{"compound": "Cs2LuAgBr6", "space_group": "Fm-3m", "system": "neutral O interstitial, 30-atom cell, from the pure elements", "method": "HSE06", "remark": "doubtful: it includes the strain energy of another functional's geometry", "formation energy [eV]": 0.5}